DFT results

Within evGW0@r2SCAN, a P-for-S substitution (5-fold site) in MgLiCsS₂ [C2/m] (1 in 12) is found to have a calculated gap between filled and empty levels of 2.486 eV. Within HSE06, Mg2Au2Ag [P4/mbm] (remark: doubtful: it includes the strain energy of another functional's geometry) is found to have an energy of formation of -0.41 eV per atom. Al₈Mo₂Ti [Cm] was studied in r2SCAN+rVV10, where its density of states within about 0.4 eV of the Fermi level equals 0.405 states/eV per atom. Within r2SCAN+D3(BJ)-ATM, the CuMgAs (112̄0) surface [P3m1] (8.2 Å film) is found to have a calculated smallest direct gap of 0.470 eV.